Calculated properties

We ran r2SCAN+rVV10 on a shorted capacitor with Ta-ended TaN(111) electrodes on both sides of monoclinic (P21/c) Hf0.5Zr0.5O2 (001) (8 cation planes thick, ordered alloy, clamped to the polar phase's lattice, twofold axis a along the polar phase's long axis, rock-salt TaN strained to fit the film, abrupt single-domain model) (remark: not checked against measurements) and found that its second in-plane principal strain ε2 of the electrode lattice-matched to the film (tension positive) is -2.6 % and its first principal strain ε1 of the electrode lattice-matched to the film (tension positive) is -2.4 %. We ran r2SCAN+rVV10 on a tetragonal P4mm BaTiO3(001) ferroelectric capacitor with Pt(001) electrodes under short-circuit boundary conditions (25 cation planes thick, ending in BaO, fcc Pt strained to fit the film, abrupt single-domain model) (remark: not checked against measurements) and found that its second in-plane principal strain ε2 of the electrode lattice-matched to the film (tension positive) is 0.8 % and its first principal strain ε1 of the electrode lattice-matched to the film (tension positive) is 0.8 %. When a short-circuited Zr(0001)/HfO2(001)/Zr(0001) capacitor with a polar Pca2_1 film (8 cation planes thick, hcp Zr strained to fit the film, abrupt single-domain model, polarization counted from cubic fluorite) is calculated with r2SCAN+rVV10 (remark: not checked against measurements), the second in-plane principal strain ε2 of the electrode lattice-matched to the film (tension positive) is -7.1 % and the first principal strain ε1 of the electrode lattice-matched to the film (tension positive) is -6.8 %. When a wurtzite Zn0.67Mg0.33O(0001) film sandwiched between two W(110) electrodes under short-circuit boundary conditions (8 cation planes thick, ordered alloy with zigzag chains of the rarer cation, bcc W strained to fit the film, single domain) is calculated with r2SCAN+rVV10 (remark: not checked against measurements), the second in-plane principal strain ε2 of the electrode lattice-matched to the film (tension positive) is -5.7 % and the first principal strain ε1 of the electrode lattice-matched to the film (tension positive) is 2.7 %. We ran r2SCAN+rVV10 on a (100) slab of the tetragonal P42/nmc polymorph of Hf0.5Zr0.5O2 between short-circuited Pt(110) capacitor plates (8 cation planes thick, ordered alloy, clamped to the polar phase's lattice, pseudocubic indices, fourfold axis in the plane along the polar phase's long axis, fcc Pt strained to fit the film, abrupt single-domain model) (remark: not checked against measurements) and found that its second in-plane principal strain ε2 of the electrode lattice-matched to the film (tension positive) is -5.7 % and its first principal strain ε1 of the electrode lattice-matched to the film (tension positive) is -4.0 %. We ran r2SCAN+rVV10 on a shorted capacitor of wurtzite Al0.86B0.14N (0001) between Si-ended CoSi2(111) electrodes (8 cation planes thick, ordered alloy with zigzag chains of the rarer cation, fluorite-type CoSi2 strained to fit the film, abrupt single-domain model) (remark: not checked against measurements) and found that its second in-plane principal strain ε2 of the electrode lattice-matched to the film (tension positive) is 6.8 % and its first principal strain ε1 of the electrode lattice-matched to the film (tension positive) is 7.1 %. When a wurtzite Ga0.67Sc0.33N(0001) film sandwiched between two Ag(111) electrodes under short-circuit boundary conditions (8 cation planes thick, ordered alloy with zigzag chains of the rarer cation, fcc Ag strained to fit the film, abrupt single-domain model) is calculated with r2SCAN+rVV10 (remark: not checked against measurements), the second in-plane principal strain ε2 of the electrode lattice-matched to the film (tension positive) is -0.9 % and the first principal strain ε1 of the electrode lattice-matched to the film (tension positive) is -0.9 %.